Simulation summary

indium vanadate (Cmcm) ((001) biaxial strain, ε = +3%) was studied in AM05, where its calculated band gap equals 3.03 eV.
CsAs₄N₃O₆ (P6/mmm) (shear strain of +3.6% between the [11̄00] and [112̄0] directions) was studied in HSE06, where its calculated band gap equals 3.83 eV.
Pb₄CdS₃Se₂ (R3m) ((112̄0) biaxial strain, ε = -0.75%) was studied in HSE06, where its calculated band gap equals 0.96 eV.
BaMg₂Si₂O₇ (C2/c) (uniaxial strain ∥ [100]: +2%) was studied in GW (G0W0@r²SCAN), where its calculated band gap equals 7.21 eV.
Within optPBE-vdW, ordered In₂Al₀.₅Ga₂.₅As₄Bi (C2) (shear strain of +1.5% between the [010] and [100] directions) is found to have a calculated band gap of 0.00 eV.
Within r²SCAN+D3(BJ), HfNF (R-3m) is found to have a calculated band gap of 2.85 eV.
Within HSE06, CsCl-type strontia (at a pressure of 5 GPa) is found to have a calculated band gap of 4.29 eV. Experimentally, SrO (Fm-3m) at ambient pressure has a band gap of 5.8 eV.
In8Al2P8BiSb (Pm) (on the lattice of In8Al2As8BiSb) was studied in r²SCAN, where its calculated band gap equals 0.00 eV.
Within HSE06, PtAuSn₆ (R3̄) is found to have a calculated band gap of 0.00 eV.
Ge₂SiC (R3m) was studied in HSE06, where its calculated band gap equals 0.00 eV.
Mn₂Ti₃GaS₈ (R3̄m) (at the lattice parameters of Mn₂Cr₃GaS₈) was studied in r²SCAN, where its calculated band gap equals 0.00 eV.
Ba2CuInO3S (P4/nmm) (+1.5% shear strain between [110] and [001]) was studied in HSE06 (remark: doubtful: the cells may differ in a second way, such as a distortion that only some of them made, so their differences needn't come from the stated change), where its calculated band gap equals 1.71 eV.
Within PBEsol, NbRuMo₄ (Cmmm) is found to have a calculated band gap of 0.00 eV.
Within v2-sregTM, Sc₂SeTe₂ (R3̄m) ((0001) biaxial strain, ε = +0.8%) is found to have a calculated band gap of 0.43 eV.
Within HSE06, Mg₃Zn₃Se₅Te (P3m1) (at the lattice parameters of Cd₃Zn₃Se₅Te) is found to have a calculated band gap of 1.66 eV.
C₁₀H₂CuF₁₂O₄ (P1̄) was studied in optB86b-vdW+U+SOC, where its calculated band gap equals 2.15 eV.